Computed values

Within rev-vdW-DF2, an ordered monolayer of the alcohol C18H38O (R-OH → RO* + ½ H2, R = octadecyl) on W(110) (clean surface) (4.72 molecules/nm², 1 per cell) is found to have a number of gauche bonds in the tails of 0 per cell, a mean number of bonds to the surface of 3 per molecule and a mean bond length from the molecule's O to the surface's W of 2.22 Å.
Within rev-vdW-DF2, an ordered monolayer of the phosphonic acid C12H27O3P (R-PO(OH)2 → RPO3* + H2, R = dodecyl) on bare Cu(111) (3.64 molecules per nm², 1 per cell) is found to have a number of gauche bonds in the tails of 0 per cell, a mean number of bonds to the surface of 5 per molecule and a mean bond length from the molecule's O to the surface's Cu of 2.09 Å.
Within rev-vdW-DF2, an ordered monolayer of the thiol C11H24OS (R-SH → RS* + H*, R = 11-hydroxyundecyl, H* on a surface anion) on bare α-Al2O3(0001) (2.56 molecules per nm², 1 per cell) is found to have a number of gauche bonds in the tails of 0 per cell, a mean number of bonds to the surface of 1 per molecule and a bond length from the molecule's S to the surface's Al of 2.21 Å.
An ordered monolayer of the thiol C10H5F17S (R-SH → RS* + H*, R = 1H,1H,2H,2H-perfluorodecyl, H* on a surface anion) on bare m-HfO₂(001) surface (3.79 molecules/nm², 1 per cell) was studied in rev-vdW-DF2, where its number of gauche bonds in the tails equals 0 per cell, its mean number of bonds to the surface equals 2 per molecule and its mean bond length from the molecule's S to the surface's Hf equals 2.75 Å.
Within rev-vdW-DF2, an ordered monolayer of the phosphonic acid C10H6F17O3P (R-PO(OH)2 → RPO3* + H2, R = 1H,1H,2H,2H-perfluorodecyl) on clean TiN(100) surface (3.74 molecules/nm², 2 per cell) is found to have a number of gauche bonds in the tails of 0 per cell, a mean number of bonds to the surface of 3 per molecule and a mean bond length from the molecule's O to the surface's Ti of 2.00 Å.
An ordered monolayer of the carboxylic acid C11H5F17O2 (R-COOH → RCOO* + H*, R = 1H,1H,2H,2H-perfluorodecyl, H* on a surface anion) on bare m-WO₃(001) surface (1.84 molecules/nm², 1 per cell) was studied in rev-vdW-DF2 (remark: protons moved, so the layer isn't quite the equation's product), where its number of gauche bonds in the tails equals 0 per cell, its mean number of bonds to the surface equals 1 per molecule and its bond length from the molecule's O to the surface's W equals 2.23 Å.
An ordered monolayer of the thiol C4H10S (R-SH → RS* + ½ H2, R = butyl) on Co(0001) (clean surface) (3.81 molecules/nm², 1 per cell) was studied in rev-vdW-DF2, where its number of gauche bonds in the tails equals 0 per cell, its mean number of bonds to the surface equals 3 per molecule and its mean bond length from the molecule's S to the surface's Co equals 2.22 Å.
An ordered monolayer of the thiol C12H26S (R-SH → RS* + ½ H2, R = dodecyl) on bare Ru(0001) (4.54 molecules per nm², 2 per cell) was studied in rev-vdW-DF2, where its number of gauche bonds in the tails equals 0 per cell, its mean number of bonds to the surface equals 3 per molecule and its mean bond length from the molecule's S to the surface's Ru equals 2.45 Å.
Within rev-vdW-DF2, an ordered monolayer of the thiol C8H18S (R-SH → RS* + ½ H2, R = octyl) on Ta(110) (clean surface) (4.35 molecules/nm², 1 per cell) is found to have a number of gauche bonds in the tails of 0 per cell, a mean number of bonds to the surface of 4 per molecule and a mean bond length from the molecule's S to the surface's Ta of 2.59 Å.
Within rev-vdW-DF2, an ordered monolayer of the phosphonic acid C18H39O3P (R-PO(OH)2 → RPO3* + H2, R = octadecyl) on Mo(110) (clean surface) (4.77 molecules/nm², 1 per cell) is found to have a number of gauche bonds in the tails of 0 per cell, a mean number of bonds to the surface of 3 per molecule and a mean bond length from the molecule's O to the surface's Mo of 2.04 Å.
An ordered monolayer of the alkyne C20H38 (Si-H* + R-C≡CH → Si-CH=CHR*, R = octadecyl) on (2×1) phase of H on Si(100) with all dimers doubly occupied (one H per dimer atom) (3.38 molecules/nm², 2 per cell) was studied in rev-vdW-DF2, where its number of gauche bonds in the tails equals 0 per cell, its mean number of bonds to the surface equals 1 per molecule and its mean bond length from the molecule's C to the surface's Si equals 1.88 Å.
Within rev-vdW-DF2, an ordered monolayer of the sulfonic acid C10H5F17O3S (R-SO3H → RSO3* + H*, R = 1H,1H,2H,2H-perfluorodecyl, H* on a surface anion) on clean Cu₂O(111) surface (2.15 molecules/nm², 2 per cell) (remark: a non-stoichiometric surface may be more stable; includes a rearrangement of the surface) is found to have a number of gauche bonds in the tails of 1 per cell, a mean number of bonds to the surface of 1 per molecule and a mean bond length from the molecule's O to the surface's Cu of 1.87 Å.
An ordered monolayer of the carboxylic acid C19H38O2 (R-COOH → RCOO* + ½ H2, R = octadecyl) on Au(111) (clean surface) (3.92 molecules/nm², 2 per cell) was studied in rev-vdW-DF2 (remark: without the herringbone reconstruction), where its number of gauche bonds in the tails equals 0 per cell, its mean number of bonds to the surface equals 2 per molecule and its mean bond length from the molecule's O to the surface's Au equals 2.25 Å.